According to optB88-vdW, h-boron nitride has an electron band mass of 0.50 m_e.